[r2SCAN+rVV10] N-doped Pca2₁ HfO2 with N substituting on 9.38% of the anion sublattice and compensating O vacancies on 4.69% of O sites, zero stress, Hf32O55N6 supercell, homogeneous polarization switching via the tetragonal phase (remark: not checked against measurements; the reversed state isn't stable): energy barrier to the tetragonal phase = 19.7 meV per formula unit
[HSE06 on r2SCAN+rVV10 geometries] Dy-substituted polar orthorhombic Hf0.5Zr0.5O2 with Dy on 18.8% of cation sites and 4.69% of the O sites vacant to compensate it, unstressed, one Hf13Zr13Dy6O61 SQS, uniform polarization inversion, polar → tetragonal → reversed polar (remark: not checked against measurements; the polar phase is strongly distorted; a more distorted form of the stress-free polar phase is lower; the tetragonal structure is distorted; the reversed state isn't stable): energy barrier to the tetragonal phase = 5.7 meV per formula unit
[r2SCAN+rVV10] polar orthorhombic (Pca21) Hf0.5Zr0.5O2 with Ga on 6.25% of the cation sites and compensating vacancies on 1.56% of the O sites, (111) film at +2% biaxial strain, one quasi-random Hf15Zr15Ga2O63 cell, uniform polarization reversal through the tetragonal structure (remark: not checked against measurements; the tetragonal structure is distorted; the reversed state isn't stable): energy barrier to the tetragonal phase = 22.0 meV per formula unit
[r2SCAN+rVV10] La–Ga co-doped polar o-phase ZrO2 (Pca2_1) with La on 6.25% and Ga on 6.25% of cation sites, compensated by vacancies on 3.12% of O sites, unstressed, one Zr28La2Ga2O62 SQS, uniform polarization inversion, polar → tetragonal → reversed polar (remark: not checked against measurements; the polar phase is strongly distorted; the tetragonal structure is distorted; the reversed state isn't stable): energy barrier to the tetragonal phase = 1.7 meV per formula unit
[HSE06 on r2SCAN+rVV10 geometries] polar orthorhombic (Pca21) ZrO2 with Y on 12.5% of the cation sites and compensating vacancies on 3.12% of the O sites, stress-free, one quasi-random Zr28Y4O62 cell, uniform polarization reversal through the tetragonal structure (remark: not checked against measurements; a more distorted form of the stress-free polar phase is lower; the reversed state isn't stable): energy barrier to the tetragonal phase = 6.7 meV per formula unit
[r2SCAN+rVV10] Gd–Ga co-doped polar o-phase ZrO2 (Pca2_1) with Gd on 6.25% and Ga on 6.25% of cation sites, compensated by vacancies on 3.12% of O sites, unstressed, one Zr28Gd2Ga2O62 SQS, uniform polarization inversion, polar → tetragonal → reversed polar (remark: not checked against measurements; the reversed state isn't stable): energy barrier to the tetragonal phase = 1.7 meV per formula unit
[HSE06 on r2SCAN+rVV10 geometries] Be-substituted polar orthorhombic HfO2 with Be on 9.38% of cation sites and 4.69% of the O sites vacant to compensate it, unstressed, one Hf29Be3O61 SQS, uniform polarization inversion, polar → tetragonal → reversed polar (remark: not checked against measurements; the polar phase is strongly distorted; a more distorted form of the stress-free polar phase is lower; the tetragonal structure is distorted; the reversed state isn't stable): energy barrier to the tetragonal phase = 12.2 meV per formula unit
[r2SCAN+rVV10] Ba-substituted polar orthorhombic ZrO2 with Ba on 6.25% of cation sites and 3.12% of the O sites vacant to compensate it, unstressed, one Zr30Ba2O62 SQS, uniform polarization inversion, polar → tetragonal → reversed polar (remark: not checked against measurements; the tetragonal structure is distorted; the reversed state isn't stable): energy barrier to the tetragonal phase = 33.4 meV per formula unit
[HSE06 on r2SCAN+rVV10 geometries] La–Y co-doped polar o-phase ZrO2 (Pca2_1) with La on 6.25% and Y on 6.25% of cation sites, compensated by vacancies on 3.12% of O sites, unstressed, one Zr28La2Y2O62 SQS, uniform polarization inversion, polar → tetragonal → reversed polar (remark: not checked against measurements; the polar phase is strongly distorted; the tetragonal structure is distorted; the reversed state isn't stable): energy barrier to the tetragonal phase = 11.5 meV per formula unit
[r2SCAN+rVV10] Zn-substituted polar orthorhombic ZrO2 with Zn on 9.38% of cation sites and 4.69% of the O sites vacant to compensate it, unstressed, one Zr29Zn3O61 SQS, uniform polarization inversion, polar → tetragonal → reversed polar (remark: not checked against measurements; the reversed state isn't stable): energy barrier to the tetragonal phase = 36.9 meV per formula unit
[HSE06 on r2SCAN+rVV10 geometries] Y–Gd co-doped polar o-phase Hf0.5Zr0.5O2 (Pca2_1) with Y on 6.25% and Gd on 6.25% of cation sites, compensated by vacancies on 3.12% of O sites, unstressed, one Hf14Zr14Y2Gd2O62 SQS, uniform polarization inversion, polar → tetragonal → reversed polar (remark: not checked against measurements; the tetragonal structure is distorted; the reversed state isn't stable): energy barrier to the tetragonal phase = 25.6 meV per formula unit
[HSE06 on r2SCAN+rVV10 geometries] polar orthorhombic (Pca21) ZrO2 with Sr on 9.38% of the cation sites and compensating vacancies on 4.69% of the O sites, stress-free, one quasi-random Zr29Sr3O61 cell, uniform polarization reversal through the tetragonal structure (remark: not checked against measurements; the tetragonal structure is distorted; the reversed state isn't stable): energy barrier to the tetragonal phase = 16.7 meV per formula unit
[HSE06 on r2SCAN+rVV10 geometries] polar orthorhombic (Pca21) ZrO2 with Al on 6.25% of the cation sites, Sc on 6.25% of the cation sites and compensating vacancies on 3.12% of the O sites, stress-free, one quasi-random Zr28Al2Sc2O62 cell, uniform polarization reversal through the tetragonal structure (remark: not checked against measurements; a more distorted form of the stress-free polar phase is lower; the tetragonal structure is distorted; the reversed state isn't stable): energy barrier to the tetragonal phase = 11.9 meV per formula unit
[r2SCAN+rVV10] polar orthorhombic ZrO2 (space group Pca2_1) with 12.5% of the cations replaced by Al and 12.5% by Nb, unstressed, one Zr24Al4Nb4O64 SQS, uniform polarization inversion, polar → tetragonal → reversed polar (remark: not checked against measurements; the tetragonal structure is distorted; the reversed state isn't stable): energy barrier to the tetragonal phase = 7.0 meV per formula unit
[r2SCAN+rVV10] Pca2₁ ZrO2 with 25% Ti on the cation sites, unstressed, one Zr24Ti8O64 SQS, uniform polarization inversion, polar → tetragonal → reversed polar (remark: not checked against measurements; the tetragonal structure is distorted; the reversed state isn't stable): energy barrier to the tetragonal phase = 8.7 meV per formula unit
[HSE06 on r2SCAN+rVV10 geometries] Y–Ce co-doped polar o-phase Hf0.5Zr0.5O2 (Pca2_1) with Y on 12.5% and Ce on 6.25% of cation sites, compensated by vacancies on 3.12% of O sites, unstressed, one Hf13Zr13Y4Ce2O62 SQS, uniform polarization inversion, polar → tetragonal → reversed polar (remark: not checked against measurements; the polar phase is strongly distorted; a more distorted form of the stress-free polar phase is lower; the reversed state isn't stable): energy barrier to the tetragonal phase = 8.7 meV per formula unit
[r2SCAN+rVV10] Al-substituted polar orthorhombic Hf0.5Zr0.5O2 with Al on 12.5% of cation sites and 3.12% of the O sites vacant to compensate it, unstressed, one Hf14Zr14Al4O62 SQS, uniform polarization inversion, polar → tetragonal → reversed polar (remark: not checked against measurements; the polar phase is strongly distorted; a more distorted form of the stress-free polar phase is lower; the tetragonal structure is distorted; the reversed state isn't stable): energy barrier to the tetragonal phase = 1.8 meV per formula unit
[HSE06 on r2SCAN+rVV10 geometries] Y–Ti co-doped polar o-phase ZrO2 (Pca2_1) with Y on 12.5% and Ti on 6.25% of cation sites, compensated by vacancies on 3.12% of O sites, unstressed, one Zr26Y4Ti2O62 SQS, uniform polarization inversion, polar → tetragonal → reversed polar (remark: not checked against measurements; the polar phase is strongly distorted; the tetragonal structure is distorted; the reversed state isn't stable): energy barrier to the tetragonal phase = 24.0 meV per formula unit
[r2SCAN+rVV10] Ba-substituted polar orthorhombic ZrO2 with Ba on 3.12% of cation sites and 1.56% of the O sites vacant to compensate it, (111) film with εxx = εyy = -1% in the film plane, one Zr31BaO63 SQS supercell, all polar units switched together via the tetragonal phase (remark: not checked against measurements; the tetragonal structure is distorted; the reversed state isn't stable): energy barrier to the tetragonal phase = 39.4 meV per formula unit
[r2SCAN+rVV10] In-substituted polar orthorhombic Hf0.5Zr0.5O2 with In on 18.8% of cation sites and 4.69% of the O sites vacant to compensate it, unstressed, one Hf13Zr13In6O61 SQS, uniform polarization inversion, polar → tetragonal → reversed polar (remark: not checked against measurements; the polar phase is strongly distorted; a more distorted form of the stress-free polar phase is lower; the tetragonal structure is distorted; the reversed state isn't stable): energy barrier to the tetragonal phase = 24.5 meV per formula unit